hybrid DFT (HSE06) gives the Sc_Hf–C_O pair in monoclinic hafnium oxide (charge +1, spin 1, on the O site with 3 Hf at a mean 2.08 Å, about C1 symmetry, nucleus: O with 3 Hf at 2.05 to 2.12 Å, 2.74 Å from the atom with the most spin) (remark: the ground state is unsure) an isotropic ¹⁷O hyperfine coupling a of -7.82 MHz, an axial ¹⁷O hyperfine coupling b (A∥ = a + 2b) of -3.88 MHz, a net spin on the atom (in its Voronoi cell) of 0.050 electrons, a net s spin on the atom (in its PAW sphere) of 0.002 electrons and a net p spin on the atom (in its PAW sphere) of 0.036 electrons.

PBEsol on HSE06 geometries predicts that the Si_Al–Hf_Al pair in α-alumina (R-3c, rhombohedral) (charge -1, spin 1/2, about C3 symmetry, nucleus: O with 4 Al at 1.86 to 1.98 Å, 3.0 Å from the atom with the most spin, mean of 3 alike) (remark: this charge is never the stable one) has an isotropic ¹⁷O hyperfine coupling a of -39.8 MHz, an axial ¹⁷O hyperfine coupling b (A∥ = a + 2b) of -3.21 MHz, a quadrupole coupling eQVzz/h of ¹⁷O of 2.15 MHz and a net spin on the atom (in its Voronoi cell) of 0.042 electrons.